Calculated properties

amorphous In-Zn-O with In:Zn = 1:5, 60 Zn atoms, defect-free, melt-quenched sample 1 by r2SCAN (remark: not checked against measurements; a learned potential made the glass) => standard deviation over atoms of the initial-state Zn 1s shift 0.29 eV, lowest initial-state Zn 1s binding-energy shift (relative to their mean) -0.59 eV, highest initial-state Zn 1s binding-energy shift (relative to their mean) 0.95 eV
amorphous multicomponent oxide with In, Ga and Zn cations in a mole ratio of 2:3:1, 12 Zn atoms, defect-free, melt-quenched sample 2 by r2SCAN (remark: not checked against measurements; a learned potential made the glass) => standard deviation over atoms of the initial-state Zn 1s shift 0.24 eV, lowest initial-state Zn 1s binding-energy shift (relative to their mean) -0.33 eV, highest initial-state Zn 1s binding-energy shift (relative to their mean) 0.54 eV